DFT results

* tetragonal Mg3 Pd12 Zn1 (space group No. 123): r²SCAN electrons per atom (filled shells, Pd 4d) 9.5, band centre from the Fermi level (filled shells, Pd 4d) -2.59 eV, electrons per atom (filled shells, Zn 3d) 10, band centre from the Fermi level (filled shells, Zn 3d) -7.00 eV
* monoclinic Co1 Sc3 Zr1 (space group No. 12): r²SCAN electrons per atom (filled shells, Sc 3d) 1.9, band centre from the Fermi level (filled shells, Sc 3d) -1.32 eV, electrons per atom (filled shells, Zr 4d) 3.3, band centre from the Fermi level (filled shells, Zr 4d) -1.03 eV, electrons per atom (filled shells, Co 3d) 7.9, band centre from the Fermi level (filled shells, Co 3d) -2.04 eV
* monoclinic F1 K1 O2 Te1 (space group No. 14): r²SCAN electrons per atom (filled shells, O 2p) 5.0, band centre from the valence band top (filled shells, O 2p) -1.97 eV, electrons per atom (filled shells, F 2p) 5.7, band centre from the valence band top (filled shells, F 2p) -3.13 eV
* tetragonal Ba1 Ca4 Ge3 (space group No. 123): r²SCAN electrons per atom (filled shells, Ba 5p) 6.0, band centre from the Fermi level (filled shells, Ba 5p) -14.09 eV, electrons per atom (filled shells, Ge 4s) 1.6, band centre from the Fermi level (filled shells, Ge 4s) -7.88 eV, electrons per atom (filled shells, Ge 4p) 4.2, band centre from the Fermi level (filled shells, Ge 4p) -1.59 eV
* trigonal Al2 Co3 Cu1 Hf2 (space group No. 156): r²SCAN electrons per atom (filled shells, Al 3p) 2.5, band centre from the Fermi level (filled shells, Al 3p) -3.03 eV
* K4Sc3UTe8 (space group R-3m): r²SCAN+rVV10 electrons per atom (filled shells, K 3p) 6.0, band centre from the valence band top (filled shells, K 3p) -15.11 eV, electrons per atom (filled shells, Sc 3d) 1.6, band centre from the valence band top (filled shells, Sc 3d) -3.00 eV, electrons per atom (filled shells, U 6d) 2.1, electrons per atom (filled shells, U 5f) 3.2
* monoclinic lithium orthoniobate (Li3NbO4) (space group No. 12): r²SCAN electrons per atom (filled shells, Nb 4d) 2.6, band centre from the valence band top (filled shells, Nb 4d) -3.71 eV, electrons per atom (filled shells, O 2p) 5.1, band centre from the valence band top (filled shells, O 2p) -2.00 eV
* monoclinic Ba3 Ga2 Zn4 (space group No. 12): r²SCAN electrons per atom (filled shells, Ga 4p) 3.5, band centre from the Fermi level (filled shells, Ga 4p) -1.43 eV
* monoclinic Ca3 Ga2 Zn4 (space group No. 12): r²SCAN electrons per atom (filled shells, Zn 3d) 10, band centre from the Fermi level (filled shells, Zn 3d) -7.56 eV, electrons per atom (filled shells, Ga 4s) 1.6, band centre from the Fermi level (filled shells, Ga 4s) -6.48 eV, electrons per atom (filled shells, Ga 4p) 3.7, band centre from the Fermi level (filled shells, Ga 4p) -2.43 eV
* monoclinic Ag1 Fe1 O8 Se2 (space group No. 12): r²SCAN+U electrons per atom (filled shells, O 2p) 4.9, band centre from the valence band top (filled shells, O 2p) -3.75 eV
* monoclinic Gd2 O6 Ru1 (space group No. 15): r²SCAN electrons per atom (filled shells, Gd 5d) 1.1, band centre from the valence band top (filled shells, Gd 5d) -3.14 eV, electrons per atom (filled shells, Gd 4f) 7.1, band centre from the valence band top (filled shells, Gd 4f) -2.78 eV, electrons per atom (filled shells, Ru 4d) 5.4, band centre from the valence band top (filled shells, Ru 4d) -5.23 eV
* monoclinic C12H14N6O (space group No. 9): r²SCAN+rVV10 electrons per atom (filled shells, N 2p) 3.2, band centre from the valence band top (filled shells, N 2p) -4.13 eV
* monoclinic vanadium dioxide (VO2) (space group No. 9): r²SCAN+U electrons per atom (filled shells, V 3d) 2.9, band centre from the valence band top (filled shells, V 3d) -3.77 eV, electrons per atom (filled shells, O 2p) 4.9, band centre from the valence band top (filled shells, O 2p) -4.14 eV
* tetragonal Ga1 In1 Rh2 (space group No. 123): r²SCAN electrons per atom (filled shells, Ga 4s) 1.0, band centre from the Fermi level (filled shells, Ga 4s) -7.68 eV, electrons per atom (filled shells, Ga 4p) 2.0, band centre from the Fermi level (filled shells, Ga 4p) -4.34 eV
* tetragonal Al1 Cu1 Pt2 (space group No. 123): r²SCAN electrons per atom (filled shells, Pt 5d) 9.1, band centre from the Fermi level (filled shells, Pt 5d) -3.77 eV, electrons per atom (filled shells, Cu 3d) 9.7, band centre from the Fermi level (filled shells, Cu 3d) -2.78 eV, electrons per atom (filled shells, Al 3p) 2.2, band centre from the Fermi level (filled shells, Al 3p) -5.09 eV
* triclinic C10H9IO2S (space group No. 2): r²SCAN+rVV10 electrons per atom (filled shells, S 3p) 2.8, band centre from the valence band top (filled shells, S 3p) -4.89 eV, electrons per atom (filled shells, I 5p) 4.9, band centre from the valence band top (filled shells, I 5p) -1.52 eV
* rhombohedral C1 Mg2 Zr2 (space group No. 166): r²SCAN electrons per atom (filled shells, Zr 4d) 3.1, band centre from the Fermi level (filled shells, Zr 4d) -2.22 eV, electrons per atom (filled shells, C 2p) 3.3, band centre from the Fermi level (filled shells, C 2p) -3.33 eV
* monoclinic Ca3 Na2 S6 U1 (space group No. 12): r²SCAN electrons per atom (filled shells, U 6d) 2.4, electrons per atom (filled shells, U 5f) 2.9, band centre from the valence band top (filled shells, U 5f) -0.78 eV, electrons per atom (filled shells, S 3p) 5.1, band centre from the valence band top (filled shells, S 3p) -2.54 eV
* orthorhombic Ag1 Zn5 Zr6 (space group No. 71): r²SCAN electrons per atom (filled shells, Zr 4d) 3.5, band centre from the Fermi level (filled shells, Zr 4d) -1.56 eV, electrons per atom (filled shells, Ag 4d) 9.7, band centre from the Fermi level (filled shells, Ag 4d) -5.23 eV, electrons per atom (filled shells, Zn 3d) 9.9, band centre from the Fermi level (filled shells, Zn 3d) -7.17 eV
* Sc5Si6 (space group Cmmm): r²SCAN electrons per atom (filled shells, Sc 3d) 2.0, band centre from the Fermi level (filled shells, Sc 3d) -1.96 eV, electrons per atom (filled shells, Si 3p) 3.1, band centre from the Fermi level (filled shells, Si 3p) -3.74 eV
* tetragonal Mo1 Ni1 Ti2 (space group No. 123): r²SCAN electrons per atom (filled shells, Ti 3d) 2.8, band centre from the Fermi level (filled shells, Ti 3d) -1.83 eV, electrons per atom (filled shells, Mo 4d) 5.6, band centre from the Fermi level (filled shells, Mo 4d) -1.81 eV, electrons per atom (filled shells, Ni 3d) 8.8, band centre from the Fermi level (filled shells, Ni 3d) -2.36 eV
* Gd2InGe2 (space group P4/mbm): r²SCAN electrons per atom (filled shells, Gd 5d) 2.2, band centre from the Fermi level (filled shells, Gd 5d) -2.52 eV, electrons per atom (filled shells, Gd 4f) 7.1, band centre from the Fermi level (filled shells, Gd 4f) -5.55 eV, electrons per atom (filled shells, In 5s) 1.1, band centre from the Fermi level (filled shells, In 5s) -5.62 eV
* tetragonal Cu3 La1 O6 Sr2 (space group No. 123): r²SCAN+U electrons per atom (filled shells, O 2p) 5.1, band centre from the valence band top (filled shells, O 2p) -2.56 eV
* monoclinic Cl4 Cu1 Pb1 Rb1 (space group No. 11): r²SCAN+rVV10 electrons per atom (filled shells, Rb 4p) 6.0, band centre from the valence band top (filled shells, Rb 4p) -10.41 eV, electrons per atom (filled shells, Pb 6s) 2.0, band centre from the valence band top (filled shells, Pb 6s) -7.40 eV, electrons per atom (filled shells, Pb 6p) 1.3, electrons per atom (filled shells, Cu 3d) 9.8
* orthorhombic B2 In1 Ir3 (space group No. 51): r²SCAN electrons per atom (filled shells, B 2p) 2.4, band centre from the Fermi level (filled shells, B 2p) -5.58 eV
* hexagonal As1 C2 Ge1 Hf4 (space group No. 187): r²SCAN electrons per atom (filled shells, Hf 5d) 2.9, electrons per atom (filled shells, Ge 4s) 1.4, band centre from the Fermi level (filled shells, Ge 4s) -8.79 eV, electrons per atom (filled shells, Ge 4p) 2.8, band centre from the Fermi level (filled shells, Ge 4p) -2.88 eV, electrons per atom (filled shells, C 2p) 3.3
* monoclinic C19H17ClO (space group No. 4): r²SCAN+rVV10 electrons per atom (filled shells, Cl 3p) 5.1, band centre from the valence band top (filled shells, Cl 3p) -3.44 eV
* tetragonal Ag2 As2 Ca1 (space group No. 139): r²SCAN electrons per atom (filled shells, Ag 4d) 9.8, band centre from the Fermi level (filled shells, Ag 4d) -5.20 eV, electrons per atom (filled shells, As 4s) 1.8, band centre from the Fermi level (filled shells, As 4s) -11.37 eV, electrons per atom (filled shells, As 4p) 4.1, band centre from the Fermi level (filled shells, As 4p) -3.55 eV
* trigonal C2 Hf1 In2 Zr3 (space group No. 156): r²SCAN electrons per atom (filled shells, Hf 5d) 2.9, electrons per atom (filled shells, Zr 4d) 2.9, band centre from the Fermi level (filled shells, Zr 4d) -2.37 eV, electrons per atom (filled shells, In 5s) 1.2, band centre from the Fermi level (filled shells, In 5s) -5.20 eV, electrons per atom (filled shells, In 5p) 2.2
* monoclinic Hf1 Ni1 Sc1 Si2 (space group No. 12): r²SCAN electrons per atom (filled shells, Sc 3d) 2.0, band centre from the Fermi level (filled shells, Sc 3d) -2.26 eV, electrons per atom (filled shells, Hf 5d) 3.2, band centre from the Fermi level (filled shells, Hf 5d) -2.14 eV, electrons per atom (filled shells, Ni 3d) 8.9, band centre from the Fermi level (filled shells, Ni 3d) -2.40 eV
* La3HfN4 (space group Pmn21): r²SCAN electrons per atom (filled shells, N 2p) 4.0, band centre from the Fermi level (filled shells, N 2p) -3.68 eV
* CuSnSbSe3 (space group P21/m): r²SCAN+rVV10 electrons per atom (filled shells, Cu 3d) 9.8, band centre from the valence band top (filled shells, Cu 3d) -2.37 eV, electrons per atom (filled shells, Sn 5s) 1.9, band centre from the valence band top (filled shells, Sn 5s) -6.22 eV, electrons per atom (filled shells, Sn 5p) 1.7, electrons per atom (filled shells, Sb 5s) 1.9